formula & space group & case & method & work function Φ [eV] \\
\hline
YSnGe(021) slab & Cmcm, no. 63 & - & r2SCAN meta-GGA & 4.43 \\
Co$_2$CrAl(210) slab & Fm$\bar{3}$m, no. 225 & - & r2SCAN meta-GGA & 4.27 \\
HoNiGa$_2$(021) slab & Cmcm, no. 63 & NM calculation & r2SCAN meta-GGA & 3.64 \\
MgZr$_4$N$_5$(310) slab & I4/m, no. 87 & - & DFT-LDA & 2.57 \\
Ti4Zn2O & C2/m & (100) surface & r2SCAN meta-GGA & 4.19 \\
HfZr$_2$O(021) slab & C2/c, no. 15 & - & r2SCAN meta-GGA & 3.76 \\
Zr$_4$AlC$_2$(130) slab & Cmcm, no. 63 & - & r2SCAN meta-GGA & 3.74 \\
Ba$_3$Pt$_4$As$_4$(114) slab & Immm, no. 71 & - & r2SCAN meta-GGA & 3.32 \\